## gallium monoarsenide (GaAs), Si interstitial (Si(i)), with 1 × 10²⁰ cm⁻³ of charge-neutral defects
r²SCAN + T-matrix and Boltzmann transport results
remark: this method missed its lab check; its structure depends on the supercell's size
mean phonon-defect scattering rate from the force-constant change alone (0.5 THz): 1.0 ns⁻¹
mean phonon-defect scattering rate from the force-constant change alone (1 THz): 93 ns⁻¹
mean phonon-defect scattering rate from the force-constant change alone (1.5 THz): 61 ns⁻¹
mean phonon-defect scattering rate from the force-constant change alone (2 THz): 86 ns⁻¹
mean phonon-defect scattering rate from the force-constant change alone (3 THz): 89 ns⁻¹
mean phonon-defect scattering rate from the force-constant change alone (4 THz): 50 ns⁻¹

## wurtzite ZnO in P63mc, interstitial Fe, charge +2, 4 unpaired electrons, no free-carrier scattering, 1e20 defects/cm³
r²SCAN + T-matrix and Boltzmann transport results
remark: this method missed its lab check on dopants that give free carriers; the defect's scattering is probably a little low; leaves out scattering by the defect's spin or reorientation; the longest shear waves are probably too slow
mean phonon-defect scattering rate from the force-constant change alone (0.5 THz): 0.049 ns⁻¹
mean phonon-defect scattering rate from the force-constant change alone (1 THz): 0.94 ns⁻¹

## wurtzite GaN in P63mc, Si on N's site, neutral, 1 unpaired electron, 1e20 defects/cm³
HSE06 (partly with r²SCAN force constants) + T-matrix and Boltzmann transport results
remark: the same calculation in r2SCAN missed its lab check; leaves out scattering by the defect's spin or reorientation; the change in the bonds probably reaches beyond the atoms calculated; from a small supercell, whose images affect the defect strongly
mean phonon-defect scattering rate from the force-constant change alone (1 THz): 1.1 ns⁻¹
mean phonon-defect scattering rate from the force-constant change alone (1.5 THz): 7.8 ns⁻¹
mean phonon-defect scattering rate from the force-constant change alone (2 THz): 38 ns⁻¹
mean phonon-defect scattering rate from the force-constant change alone (3 THz): 140 ns⁻¹
mean phonon-defect scattering rate from the force-constant change alone (4 THz): 160 ns⁻¹
mean phonon-defect scattering rate from the force-constant change alone (6 THz): 84 ns⁻¹

## aluminium antimonide (AlSb), Fe at the Al position (Fe(Al)), neutral defect with 5 unpaired electrons, concentration 1 × 10²⁰ cm⁻³
PBEsol (partly with r²SCAN force constants) + T-matrix and Boltzmann transport results
remark: the same calculation in r2SCAN missed its lab check; leaves out scattering by the defect's spin or reorientation
mean phonon-defect scattering rate from the force-constant change alone (0.5 THz): 0.063 ns⁻¹
mean phonon-defect scattering rate from the force-constant change alone (1 THz): 1.3 ns⁻¹
mean phonon-defect scattering rate from the force-constant change alone (1.5 THz): 11 ns⁻¹
mean phonon-defect scattering rate from the force-constant change alone (2 THz): 27 ns⁻¹
mean phonon-defect scattering rate from the force-constant change alone (3 THz): 13 ns⁻¹